Ba2Sn4Bi5 (space group C2/m); r2SCAN+rVV10; average Bader volume of Ba: 30.5 Å³; average Bader volume of Sn: 32.9 Å³; average Bader volume of Bi: 37.7 Å³
Co2NiInN (space group P4/mmm); r2SCAN meta-GGA; average Bader volume of Co: 10.8 Å³; average Bader volume of Ni: 10.8 Å³; average Bader volume of In: 15.7 Å³; average Bader volume of N: 8.1 Å³
Ba3MgGe2O8 (space group P-3m1); r2SCAN meta-GGA; average Bader volume of Ba: 22.9 Å³; average Bader volume of Mg: 4.8 Å³; average Bader volume of Ge: 7.7 Å³; average Bader volume of O: 15.1 Å³
Cs3Tl3CaCl8 (space group R-3m); r2SCAN+rVV10; average Bader volume of Cs: 38.2 Å³; average Bader volume of Tl: 33.1 Å³; average Bader volume of Ca: 13.3 Å³; average Bader volume of Cl: 35.0 Å³
Sr3Fe2VO9 (space group P-3m1); r2SCAN+U; average Bader volume of Sr: 15.2 Å³; average Bader volume of Fe: 6.9 Å³; average Bader volume of V: 6.1 Å³; average Bader volume of O: 12.0 Å³
BiGaAl2O6 (space group C2/c); r2SCAN meta-GGA; average Bader volume of Bi: 18.5 Å³; average Bader volume of Ga: 9.4 Å³; average Bader volume of Al: 3.4 Å³; average Bader volume of O: 15.2 Å³
ordered K1.5Na0.5TlBr3 (space group C2/m); r2SCAN+rVV10; average Bader volume of K: 21.8 Å³; average Bader volume of Na: 10.6 Å³; average Bader volume of Tl: 32.7 Å³; average Bader volume of Br: 44.2 Å³
Zr3CdH (space group Pm-3m); r2SCAN meta-GGA; average Bader volume of Zr: 18.7 Å³; average Bader volume of Cd: 27.1 Å³; average Bader volume of H: 6.1 Å³
LaRuRhB2 (space group F222); r2SCAN meta-GGA; average Bader volume of La: 20.5 Å³; average Bader volume of Ru: 17.4 Å³; average Bader volume of Rh: 17.8 Å³; average Bader volume of B: 9.9 Å³
NbOBr2Cl (space group C2); r2SCAN+rVV10; average Bader volume of Nb: 11.0 Å³; average Bader volume of O: 14.8 Å³; average Bader volume of Br: 34.1 Å³; average Bader volume of Cl: 30.6 Å³
Fr2(NO2)(NO3) (space group Ima2); r2SCAN meta-GGA; average Bader volume of Fr: 40.5 Å³; average Bader volume of N: 9.1 Å³; average Bader volume of O: 16.4 Å³
AcZn3N3 (space group P63/m); r2SCAN meta-GGA; average Bader volume of Zn: 13.9 Å³; average Bader volume of Ac: 21.0 Å³; average Bader volume of N: 14.8 Å³